## Ga2O3 in the amorphous state, O atom (bonded to 3 Ga; 3.89 Å from the defect) at an O vacancy (charge 0; the missing O was bonded to 2 Ga; nearest metals Ga at 1.3 Å, Ga at 1.6 Å, Ga at 3.0 Å, Ga at 3.5 Å and Ga at 3.7 Å)
HSE06 on r²SCAN geometries results
remark: such values missed their lab check; a learned potential made the glass; includes a lasting rearrangement of the glass
¹⁷O quadrupole coupling C_Q (eQV_zz/h): 5.36 MHz

## amorphous In-Zn oxide (In:Zn = 1:3), O atom (bonded to 2 In and 2 Zn at 1.93 to 2.24 Å), defect-free, quenched sample 3
LAK on r²SCAN geometries results
remark: such values missed their lab check; a learned potential made the glass
¹⁷O quadrupole coupling C_Q (eQV_zz/h): 1.48 MHz

## amorphous 2:2:1 indium-gallium-zinc oxide, O atom (bonded to 3 In and 1 Ga; 3.63 Å from the defect) at interstitial H (charge -1; as a hydroxyl; nearest metals Zn at 2.5 Å, In at 2.7 Å, In at 2.8 Å, Ga at 2.9 Å and Zn at 2.9 Å)
r2SCAN results
remark: such values missed their lab check; a learned potential made the glass; it may ionize in a larger cell; metals trap two of the electrons, and in HSE06 such forms are almost never as stable as charge +1; includes a lasting rearrangement of the glass
¹⁷O quadrupole coupling C_Q (eQV_zz/h): -2.87 MHz
EFG asymmetry parameter η: 0.70

## amorphous ternary oxide containing indium and zinc in a mole ratio of 1 to 1, O atom (neighbours Zn at 2.02 Å (which has 4 O), In at 2.08 Å (5 O), In at 2.12 Å (5 O), In at 2.32 Å (6 O); 2.94 Å from the defect) at an O vacancy holding one H (charge +1; as H on metal; the missing O was bonded to 4 In; nearest metals In at 2.1 Å, In at 2.2 Å, In at 2.8 Å, Zn at 3.2 Å and In at 3.2 Å)
HSE06 on r²SCAN geometries results
remark: such values missed their lab check; a learned potential made the glass; includes a lasting rearrangement of the glass
¹⁷O quadrupole coupling C_Q (eQV_zz/h): -2.52 MHz
EFG asymmetry parameter η: 0.55

## amorphous ternary oxide containing indium and gallium in a mole ratio of 1 to 1, O atom (bonded to 4 In; 2.71 Å from the defect) at an O vacancy (charge +2; the missing O was bonded to 3 In; nearest metals In at 1.9 Å, In at 2.3 Å, In at 2.4 Å, In at 3.1 Å and Ga at 3.2 Å)
HSE06 on r²SCAN geometries results
remark: such values missed their lab check; a learned potential made the glass
¹⁷O quadrupole coupling C_Q (eQV_zz/h): 2.97 MHz

## amorphous 1:1:2 indium-gallium-zinc oxide, O atom (bonded to 1 Ga and 2 Zn at 1.86 to 2.06 Å), defect-free, quenched sample 3
r²SCAN with semicore states results
remark: such values missed their lab check; a learned potential made the glass
¹⁷O quadrupole coupling C_Q (eQV_zz/h): 3.70 MHz

## amorphous 2:1:2 indium-gallium-zinc oxide, O atom (bonded to 4 In; 2.96 Å from the defect) at interstitial H (charge -1; as a hydroxyl; nearest metals Ga at 2.3 Å, In at 2.4 Å, Zn at 2.7 Å, In at 2.7 Å and Zn at 2.8 Å)
HSE06 on r²SCAN geometries results
remark: such values missed their lab check; a learned potential made the glass; it may ionize in a larger cell; metals trap two of the electrons, and in HSE06 such forms are almost never as stable as charge +1
¹⁷O quadrupole coupling C_Q (eQV_zz/h): -0.92 MHz

## amorphous 1:1:4 indium-gallium-zinc oxide, O atom (bonded to 1 Ga and 3 Zn; 3.40 Å from the defect) at interstitial H (charge +1; as a hydroxyl; nearest metals Zn at 2.4 Å, Zn at 2.4 Å, Zn at 2.5 Å, Zn at 2.7 Å and Zn at 2.8 Å)
LAK on r²SCAN geometries results
remark: such values missed their lab check; a learned potential made the glass
¹⁷O quadrupole coupling C_Q (eQV_zz/h): -3.77 MHz